DFT results

formula, space group, system, method, result
WSeTe, -, nanosheet, DFT-HSE06, ionization potential 5.2 eV
Co3NiB2, Cmmm, -, DFT-PBEsol, density of states within about 0.4 eV of the Fermi energy 0.979 states/eV per atom; near-E_F spin polarization -42.32 %; highest spin magnetic moment among all atomic sites 0.981 Bohr magnetons
normal spinel Mg2TiO4, Fd-3m, "Vac_Ti (q = 0) center, supercell of 28 atoms", DFT-PBE, total magnetization of the cell 0.000 Bohr magnetons; highest spin magnetic moment among all atomic sites 0.033 Bohr magnetons
L11 PtCu(11-20), -, film thickness 5.5 Å, PET-MAD-S 1.6 (machine-learned potential), surface formation energy 2.2 J m-2